Computed values

formula & symmetry & theory & result \\
\hline
HfPd$_2$Au$_3$ & #123 & DFT-r2SCAN & crystal density 16.07 g cm⁻³; signed distance to the hull of all other phases (positive above) 63 meV atom⁻¹; E$_{coh}$ 4.59 eV atom⁻¹; electronic DOS g(E$_F$) 0.38 per eV per atom \\
Ir$_2$Pt & #62 & time-dependent r2SCAN & main EELS peak energy (TDDFT) 34.1 eV \\